DFT results

[r²SCAN+rVV10 shifted to the HSE06 gap] KAu₂AsS₄ in No. 23: refractive index at long wavelengths = 2.48, electronic permittivity = 6.17, refractive index at 589 nm = 2.75, birefringence at long wavelengths = 0.232, birefringence at 589 nm = 0.246, onset of direct absorption at 1 per μm = 2.36 eV
[r²SCAN+U] TiNbO4 in P21/c: nearest neighbours (Nb–O) = 1.97 Å, nearest neighbours (Ti–O) = 2.00 Å